{"formula": "a-InGaZnO4 model prepared by cooling at 3 K/ps", "case": "O atom (bonded to 1 Ga and 2 Zn; to 2 Ga and 2 Zn without the defect; 2.13 Å from the defect) at an O vacancy (charge 0; the missing O was bonded to 2 In, 1 Ga and 1 Zn; nearest metals Zn at 1.5 Å, In at 1.9 Å, Ga at 2.1 Å, In at 3.0 Å and Ga at 3.6 Å)", "xc": "LAK on r2SCAN geometries", "remark": "such values missed their lab check; a learned potential made the glass; includes a lasting rearrangement of the glass", "quadrupole coupling C_Q of ¹⁷O [MHz]": 5.65}